1. Ca2CrO3Br in P4/nmm: r2SCAN meta-GGA (remark: not the ground state; doubtful) mean electron mass 2.03 m_e